Computed values

When orthorhombic Ga2IrFe4Mn (Pmm2) is calculated with DFT-r2SCAN, the magnetization M is 0.00 μ_B/atom.